Calculated properties

r²SCAN+U shifted to the HSE06 gap gives PbMo(BO3)2 (space group R-3) a long-wavelength refractive index of 2.13, an electronic contribution to the dielectric constant of 4.52, a real part of the complex refractive index at 589 nm of 2.17, a double refraction at long wavelengths of 0.114, an optical anisotropy Δn (589 nm) of 0.087 and a direct absorption edge (α = 1 μm⁻¹) of 1.79 eV. r²SCAN shifted to the HSE06 gap predicts that CaPrO(BO3) (space group Pnma) has a long-wavelength refractive index of 1.76, an electronic contribution to the dielectric constant of 3.10, a real part of the complex refractive index at 589 nm of 1.78, a double refraction at long wavelengths of 0.022, an optical anisotropy Δn (589 nm) of 0.024 and a V-number of 51. r²SCAN+rVV10 shifted to the HSE06 gap gives rubidium potassium gallium bromide (Rb2KGaBr4) (space group P2/m) a long-wavelength refractive index of 1.77, an electronic contribution to the dielectric constant of 3.13, a real part of the complex refractive index at 589 nm of 1.82, a double refraction at long wavelengths of 0.011, an optical anisotropy Δn (589 nm) of 0.012 and a V-number of 22. r²SCAN+U shifted to the HSE06 gap predicts that SrMo3(BO3)4 (space group P1) has a long-wavelength refractive index of 1.99, an electronic contribution to the dielectric constant of 3.95, a real part of the complex refractive index at 589 nm of 1.97, a double refraction at long wavelengths of 0.101, an optical anisotropy Δn (589 nm) of 0.166 and a direct absorption edge (α = 1 μm⁻¹) of 1.25 eV. r²SCAN shifted to the HSE06 gap gives Rb2(AsF6)F2 (space group C2/m) a long-wavelength refractive index of 1.38, an electronic contribution to the dielectric constant of 1.90, a real part of the complex refractive index at 589 nm of 1.39, a double refraction at long wavelengths of 0.119, an optical anisotropy Δn (589 nm) of 0.139 and a V-number of 44. r²SCAN+rVV10 shifted to the HSE06 gap predicts that GdOI (space group P4/nmm) has a long-wavelength refractive index of 2.11, an electronic contribution to the dielectric constant of 4.45, a real part of the complex refractive index at 589 nm of 2.16, a double refraction at long wavelengths of 0.104, an optical anisotropy Δn (589 nm) of 0.114 and a V-number of 30. r²SCAN shifted to the HSE06 gap gives silver lead bismuth fluoride (AgPbBiF6) (space group P-31c) a long-wavelength refractive index of 1.70, an electronic contribution to the dielectric constant of 2.88, a real part of the complex refractive index at 589 nm of 1.73, a double refraction at long wavelengths of 0.031, an optical anisotropy Δn (589 nm) of 0.032 and a V-number of 34. r²SCAN shifted to the HSE06 gap with spin–orbit coupling gives KBiMo2O8 (space group P-3m1) a long-wavelength refractive index of 1.94, an electronic contribution to the dielectric constant of 3.77, a real part of the complex refractive index at 589 nm of 2.01, a double refraction at long wavelengths of 0.014, an optical anisotropy Δn (589 nm) of 0.001 and a V-number of 19. r²SCAN+rVV10 shifted to the HSE06 gap gives sodium barium silver antimonide (Na2BaAg2Sb2) (space group R-3m) a long-wavelength refractive index of 3.41, an electronic contribution to the dielectric constant of 11.7, a real part of the complex refractive index at 589 nm of 4.19, a double refraction at long wavelengths of 0.829, an optical anisotropy Δn (589 nm) of 1.078 and a direct absorption edge (α = 1 μm⁻¹) of 0.82 eV. r²SCAN+rVV10 shifted to the HSE06 gap predicts that thallium magnesium chloride (Tl2Mg3Cl8) (space group C2/m) has a long-wavelength refractive index of 1.78, an electronic contribution to the dielectric constant of 3.17, a real part of the complex refractive index at 589 nm of 1.81, a double refraction at long wavelengths of 0.055, an optical anisotropy Δn (589 nm) of 0.060 and a V-number of 33. r²SCAN shifted to the HSE06 gap with spin–orbit coupling gives lithium lead thorium bromide (Li2PbThBr8) (space group P-1) a long-wavelength refractive index of 1.92, an electronic contribution to the dielectric constant of 3.70, a real part of the complex refractive index at 589 nm of 1.99, a double refraction at long wavelengths of 0.088, an optical anisotropy Δn (589 nm) of 0.107 and a V-number of 20. r²SCAN+rVV10 shifted to the HSE06 gap gives TlYCl4 (space group C2/c) a long-wavelength refractive index of 1.84, an electronic contribution to the dielectric constant of 3.38, a real part of the complex refractive index at 589 nm of 1.88, a double refraction at long wavelengths of 0.027, an optical anisotropy Δn (589 nm) of 0.031 and a V-number of 29. r²SCAN+rVV10 shifted to the HSE06 gap predicts that C14H21NO2S (space group P1) has a long-wavelength refractive index of 1.66, an electronic contribution to the dielectric constant of 2.77, a real part of the complex refractive index at 589 nm of 1.69, a double refraction at long wavelengths of 0.157, an optical anisotropy Δn (589 nm) of 0.180 and a V-number of 35. r²SCAN+rVV10 shifted to the HSE06 gap gives Ca2PI (space group R-3m) a long-wavelength refractive index of 2.35, an electronic contribution to the dielectric constant of 5.51, a real part of the complex refractive index at 589 nm of 2.55, a double refraction at long wavelengths of 0.006, an optical anisotropy Δn (589 nm) of 0.045 and a direct absorption edge (α = 1 μm⁻¹) of 2.69 eV. r²SCAN shifted to the HSE06 gap predicts that NaAgSiF6 (space group P312) has a long-wavelength refractive index of 1.41, an electronic contribution to the dielectric constant of 1.99, a real part of the complex refractive index at 589 nm of 1.42, a double refraction at long wavelengths of 0.010, an optical anisotropy Δn (589 nm) of 0.010 and a V-number of 91. r²SCAN shifted to the HSE06 gap gives potassium silver germanide (K3AgGe4) (space group Pmmn) a long-wavelength refractive index of 2.95, an electronic contribution to the dielectric constant of 8.70, a real part of the complex refractive index at 589 nm of 4.06, a double refraction at long wavelengths of 0.582, an optical anisotropy Δn (589 nm) of 1.408 and a direct absorption edge (α = 1 μm⁻¹) of 1.84 eV. r²SCAN+U+rVV10 shifted to the HSE06 gap gives V2Cl3F (space group C2/m) a long-wavelength refractive index of 1.76, an electronic contribution to the dielectric constant of 3.11, a real part of the complex refractive index at 589 nm of 1.79, a double refraction at long wavelengths of 0.051, an optical anisotropy Δn (589 nm) of 0.058 and a V-number of 39. r²SCAN shifted to the HSE06 gap predicts that MgGaAlO4 (space group P4122) has a long-wavelength refractive index of 1.75, an electronic contribution to the dielectric constant of 3.05, a real part of the complex refractive index at 589 nm of 1.76, a double refraction at long wavelengths of 0.001, an optical anisotropy Δn (589 nm) of 0.001 and a V-number of 63. r²SCAN+rVV10 shifted to the HSE06 gap gives sodium thallium bromide (NaTlBr4) (space group Cmcm) a long-wavelength refractive index of 1.96, an electronic contribution to the dielectric constant of 3.83, a real part of the complex refractive index at 589 nm of 2.08, a double refraction at long wavelengths of 0.110, an optical anisotropy Δn (589 nm) of 0.126 and a direct absorption edge (α = 1 μm⁻¹) of 2.73 eV. r²SCAN+rVV10 shifted to the HSE06 gap predicts that Cs2La2ZrSe6 (space group C2/m) has a long-wavelength refractive index of 2.32, an electronic contribution to the dielectric constant of 5.39, a real part of the complex refractive index at 589 nm of 2.54, a double refraction at long wavelengths of 0.170, an optical anisotropy Δn (589 nm) of 0.266 and a direct absorption edge (α = 1 μm⁻¹) of 2.95 eV. r²SCAN+U shifted to the HSE06 gap predicts that lead uranium niobium oxide (PbUNbO6) (space group P-31c) has a long-wavelength refractive index of 2.17, an electronic contribution to the dielectric constant of 4.70, a real part of the complex refractive index at 589 nm of 2.24, a double refraction at long wavelengths of 0.154, an optical anisotropy Δn (589 nm) of 0.166 and a V-number of 23. r²SCAN+rVV10 shifted to the HSE06 gap gives potassium sodium iodide (K2NaI3) (space group Immm) a long-wavelength refractive index of 1.76, an electronic contribution to the dielectric constant of 3.11, a real part of the complex refractive index at 589 nm of 1.80, a double refraction at long wavelengths of 0.002, an optical anisotropy Δn (589 nm) of 0.003 and a V-number of 26. r²SCAN+rVV10 shifted to the HSE06 gap gives YOBr (space group R-3m) a long-wavelength refractive index of 1.94, an electronic contribution to the dielectric constant of 3.76, a real part of the complex refractive index at 589 nm of 1.98, a double refraction at long wavelengths of 0.004, an optical anisotropy Δn (589 nm) of 0.004 and a V-number of 38. r²SCAN+U shifted to the HSE06 gap predicts that cesium chromium fluoride (Cs2CrF6) (space group Fm-3m) has a long-wavelength refractive index of 1.52, an electronic contribution to the dielectric constant of 2.31, a real part of the complex refractive index at 589 nm of 1.53, a V-number of 46, a direct absorption edge (α = 1 μm⁻¹) of 3.37 eV and a calculated onset energy in excess of the band gap E_g of 0.09 eV. r²SCAN+U shifted to the HSE06 gap gives Y3Ti3O8Se2 (space group P2_1/m) a long-wavelength refractive index of 2.34, an electronic contribution to the dielectric constant of 5.48, a real part of the complex refractive index at 589 nm of 2.54, a double refraction at long wavelengths of 0.216, an optical anisotropy Δn (589 nm) of 0.331 and a direct absorption edge (α = 1 μm⁻¹) of 2.13 eV. r²SCAN shifted to the HSE06 gap predicts that potassium samarium niobium oxide (K3SmNb2O8) (space group P-3m1) has a long-wavelength refractive index of 1.77, an electronic contribution to the dielectric constant of 3.14, a real part of the complex refractive index at 589 nm of 1.80, a double refraction at long wavelengths of 0.073, an optical anisotropy Δn (589 nm) of 0.077 and a V-number of 39. r²SCAN+rVV10 shifted to the HSE06 gap gives lithium cerium chloride (Li3CeCl7) (space group Cm) a long-wavelength refractive index of 1.87, an electronic contribution to the dielectric constant of 3.48, a real part of the complex refractive index at 589 nm of 2.02, a double refraction at long wavelengths of 0.044, an optical anisotropy Δn (589 nm) of 0.061 and a direct absorption edge (α = 1 μm⁻¹) of 2.61 eV. r²SCAN shifted to the HSE06 gap predicts that scandium vanadium oxide (Sc3VO7) (space group C222_1) has a long-wavelength refractive index of 2.31, an electronic contribution to the dielectric constant of 5.33, a real part of the complex refractive index at 589 nm of 2.43, a double refraction at long wavelengths of 0.094, an optical anisotropy Δn (589 nm) of 0.100 and a V-number of 13. r²SCAN+rVV10 shifted to the HSE06 gap predicts that thallium gadolinium telluride (Tl9GdTe6) (space group I4/m) has a long-wavelength refractive index of 3.94, an electronic contribution to the dielectric constant of 15.5, a real part of the complex refractive index at 589 nm of 5.23, a double refraction at long wavelengths of 0.057, an optical anisotropy Δn (589 nm) of 0.279 and a direct absorption edge (α = 1 μm⁻¹) of 1.41 eV. r²SCAN+U shifted to the HSE06 gap predicts that strontium tantalum molybdenum oxide (Sr2TaMoO6) (space group Fm-3m) has a long-wavelength refractive index of 2.30, an electronic contribution to the dielectric constant of 5.29, a real part of the complex refractive index at 589 nm of 2.51, a direct absorption edge (α = 1 μm⁻¹) of 2.80 eV, a calculated onset energy in excess of the band gap E_g of 1.44 eV and a direct absorption edge (α = 10 μm⁻¹) of 2.89 eV. r²SCAN shifted to the HSE06 gap gives potassium sodium plutonium fluoride (K2NaPuF8) (space group I4/mmm) a long-wavelength refractive index of 1.54, an electronic contribution to the dielectric constant of 2.38, a real part of the complex refractive index at 589 nm of 1.57, a double refraction at long wavelengths of 0.002, an optical anisotropy Δn (589 nm) of 0.002 and a V-number of 33. r²SCAN+U shifted to the HSE06 gap predicts that cesium molybdenum oxide (CsMo3O9) (space group C2/m) has a long-wavelength refractive index of 2.57, an electronic contribution to the dielectric constant of 6.63, a real part of the complex refractive index at 589 nm of 2.21, a double refraction at long wavelengths of 0.936, an optical anisotropy Δn (589 nm) of 1.535 and a direct absorption edge (α = 1 μm⁻¹) of 1.18 eV.